Simulation summary

trigonal ScSiSe3 in P-31m was studied in HSE06+D3, where its calculated smallest direct gap equals 2.012 eV, its Hill shear modulus equals 15.03 GPa, its aggregate Young's modulus Y (VRH) equals 37.43 GPa, its C11 equals 101.1 GPa, its C12 equals 22.85 GPa and its C13 equals 4.83 GPa.
tetragonal SrSc2S4 in I422 (using the SrAl2S4 cell parameters) was studied in DD-r2SCANH, where its calculated smallest direct gap equals 2.946 eV.